First-principles data

At the r2SCAN level, Ag4HF3 in Pm-3m, no. 221 shows a formation energy of -0.73 eV per atom.

According to PBEsol, Ge2Si7C in Imm2 (+3% shear strain between [010] and [100]) has an elastic strain energy of 2.492 meV atom⁻¹ and a τ_shear of 1.456 GPa.